Simulation summary

[r²SCAN] Y-Co-Al compound Y₃Co₂Al₅ [P4/mbm, No. 127]: average Bader volume of Y = 16.2 Å³, average Bader volume of Co = 24.3 Å³, average Bader volume of Al = 17.7 Å³
[r²SCAN] Hf2ZnIn [P4/mmm]: average Bader volume of Hf = 17.7 Å³, average Bader volume of Zn = 19.0 Å³, average Bader volume of In = 23.9 Å³
[r²SCAN+rVV10] potassium uranium zirconium selenide K₂U₂ZrSe₆ [C2/m, No. 12]: average Bader volume of K = 22.0 Å³, average Bader volume of U = 22.0 Å³, average Bader volume of Zr = 14.3 Å³, average Bader volume of Se = 37.9 Å³
[r²SCAN] SrMg2F6 [P-31m]: average Bader volume of Sr = 17.5 Å³, average Bader volume of Mg = 4.4 Å³, average Bader volume of F = 16.0 Å³
[r²SCAN] TaNb6Ge [R-3m]: average Bader volume of Ta = 18.7 Å³, average Bader volume of Nb = 17.1 Å³, average Bader volume of Ge = 19.5 Å³
[r²SCAN+rVV10] barium antimonide Ba₂Sb₃ [Immm, No. 71]: average Bader volume of Ba = 29.3 Å³, average Bader volume of Sb = 40.0 Å³
[r²SCAN] lithium scandium fluoride Li₄ScF₇ [F4̄3m, No. 216]: average Bader volume of Li = 2.9 Å³, average Bader volume of Sc = 8.2 Å³, average Bader volume of F = 16.9 Å³
[r²SCAN+rVV10] C₁₀H₁₃Cl₃N₄Ni [Cc, No. 9]: average Bader volume of Ni = 12.3 Å³, average Bader volume of C = 10.0 Å³, average Bader volume of N = 14.7 Å³, average Bader volume of H = 5.1 Å³, average Bader volume of Cl = 32.6 Å³
[r²SCAN] La2IrInC [P4/mmm]: average Bader volume of La = 22.9 Å³, average Bader volume of Ir = 26.6 Å³, average Bader volume of In = 32.6 Å³, average Bader volume of C = 12.4 Å³
[r²SCAN] potassium barium molybdenum oxide K₂BaMo₂O₈ [R3̄m, No. 166]: average Bader volume of K = 19.0 Å³, average Bader volume of Ba = 24.6 Å³, average Bader volume of Mo = 10.9 Å³, average Bader volume of O = 17.2 Å³
[r²SCAN] Ta-Mn-Al compound Ta₂MnAl₃ [R3̄m, No. 166]: average Bader volume of Ta = 18.4 Å³, average Bader volume of Mn = 24.6 Å³, average Bader volume of Al = 10.0 Å³
[r²SCAN] Ti-V-W compound TiV₂W₂ [P2₁/m, No. 11]: average Bader volume of Ti = 10.2 Å³, average Bader volume of V = 12.2 Å³, average Bader volume of W = 20.1 Å³
[r²SCAN+U] vanadium oxide VO₂ [C2/c, No. 15]: average Bader volume of V = 7.0 Å³, average Bader volume of O = 13.5 Å³
[r²SCAN+rVV10] actinium nickel iodide Ac₂Ni₂I [P6̄m2, No. 187]: average Bader volume of Ac = 28.9 Å³, average Bader volume of Ni = 19.2 Å³, average Bader volume of I = 43.8 Å³
[r²SCAN] yttrium gallium germanide Y₄Ga₅Ge₂ [P2/m, No. 10]: average Bader volume of Y = 16.8 Å³, average Bader volume of Ga = 24.2 Å³, average Bader volume of Ge = 24.0 Å³
[r²SCAN] Hf-Ni-Al compound HfNi₄Al₃ [R3̄m, No. 166]: average Bader volume of Hf = 12.5 Å³, average Bader volume of Ni = 17.4 Å³, average Bader volume of Al = 6.9 Å³